Q: What does PBE0-D3(BJ)//ωB97X-D3(BJ) give for the protolytic ligand substitution of TaBr$_5$(g) with CH$_3$CH(CH$_3$)OH(g) that produces Ta(CH$_3$CH(CH$_3$)O)Br$_4$(g) and releases HBr(g) (remark: the same calculation in ωB97M-V missed its lab check on activation energies)?
A: The activation enthalpy at 298 K relative to the separated reactants on the singlet surface is -18.2 kJ mol⁻¹.

Q: What does ωB97M-V//ωB97X-D3(BJ) give for the gas-phase ligand exchange Cu(P(CH3)3)(acac) + AlCl3 → Cu(P(CH3)3)Cl + Al(acac)Cl2 (acac: acetylacetonate) (remark: not checked against measurements; a lower saddle may exist)?
A: The activation enthalpy at 298 K relative to the separated reactants on the singlet surface is -170.4 kJ mol⁻¹.

Q: What does ωB97M-V//ωB97X-D3(BJ) (ωB97X-V for some structures) give for the gas-phase protolysis MoHCp(CO)3 + CH3OH → MoH(CH3O)(CO)3 + CpH (remark: this method missed its lab check on activation energies; the saddle lies below the separated products)?
A: The activation enthalpy at 298 K relative to the separated reactants on the singlet surface is 157.6 kJ mol⁻¹.

Task: estimate the PW6B95-D3(BJ)//ωB97X-D3(BJ) result for the reaction of RuHF$_4$ with H$_2$ to form RuH$_2$F$_3$ and HF in the gas phase (remark: the same calculation in ωB97M-V missed its lab check on activation energies; spin-contaminated).
Answer: enthalpy of the doublet transition state relative to the separated reactants at 298 K 181.1 kJ mol⁻¹